First-principles data

1. InGaZnO$_4$ (amorphous, low density, 5.24 g/cm³), Zn atom (bonded to 4 O; 2.35 Å from the defect) at interstitial H (charge +1; as a hydroxyl; nearest metals Zn at 2.4 Å, Zn at 2.4 Å, In at 2.7 Å, In at 2.7 Å and In at 2.7 Å): r²SCAN (remark: such values missed their lab check; a learned potential made the glass) ⁶⁷Zn quadrupolar coupling constant C_Q 21.3 MHz, quadrupolar asymmetry 0.50